DFT-LDA run on Zn2NCl in P3m1, neutral V_{Cl}, biaxial ε∥ = +2%, (0001) plane in the ordered lattice's basis, cell size 36 atoms (remark: doubtful) finished: total spin magnetic moment of the cell = 0.000 Bohr magnetons, maximum atom-resolved spin moment = 0.000 Bohr magnetons